Q: What does PBE+D3(BJ) give for Hf₂ZrS₆ (C2/m)?
A: The shortest S–neighbor distance in the first coordination shell is 2.538 Å and the maximum first-shell bond length around sulfur is 2.559 Å.

Q: What does hybrid DFT (HSE06) give for a 2D sheet of MnI₂ (remark: not the ground state)?
A: The largest local magnetic moment (spin contribution) is 4.524 μB.

Task: estimate the DFT (PBE) result for LaYAl₂O₆ (Imm2).
Answer: θD from elastic constants 625.0 K

Q: What does DFT (PBE) give for KAgH₂O₂ (Amm2)?
A: The mean atomic volume is 14 Å3/atom.

Q: What does DFT (PBE) give for a 2D sheet of CoBr₂?
A: The magnetic moment is 1.0 μB/atom.

Q: What does DFT (PBEsol) give for NaBaCeAsO₆ (F4̄3m) (-4.5% biaxial strain parallel to (001), zero out-of-plane strain)?
A: The average distance from each atom to its closest neighbor is 2.023 Å, the shortest Ba–neighbor distance in the first coordination shell is 2.751 Å and the maximum first-shell bond length around barium is 2.815 Å.

Q: What does PET-OMAD-S (machine-learned potential) give for ordered SnS₀.₅Te₀.₅ (Pm) (-0.75% biaxial strain parallel to (010))?
A: The mean atomic volume is 29 Å3/atom.

Task: estimate the DFT (PBE) result for In3Ga2Al3N8 (P3m1) (+1.2% uniaxial strain along [11-20]).
Answer: lattice parameter a 3.312 Å, lattice constant c 21.66 Å, density ρ 5.420 g/cm³, average distance from each atom to its closest neighbor 1.976 Å, shortest Al–neighbor distance in the first coordination shell 1.881 Å and maximum first-shell bond length around aluminum 2.001 Å

Task: estimate the RPBE result for fcc Cu.
Answer: K0 123 GPa
In the lab, it shows a bulk modulus of 137 GPa (fcc, 298 K).

Task: estimate the DFT (PBE) result for Lu₂FeAlO₆ (I4/m) (remark: not the ground state).
Answer: magnetic moment 0.5 μB/atom

Q: What does DFT (PBE) give for TaTiS4 (P-6m2)?
A: The DOS near EF (about ±0.2 eV) is 0.466 states/eV per atom.

Task: estimate the DFT (PBE) result for Sr₃Fe₂Ni₄P₆ (Immm).
Answer: lattice parameter a 3.848 Å, lattice parameter b 11.43 Å and lattice constant c 11.55 Å